Simulation summary

At the LDA level, HgCd4Se4Te in Imm2 shows a frequency of the lowest Γ-point optical mode (negative values denote imaginary frequencies) of 25.83 cm-1.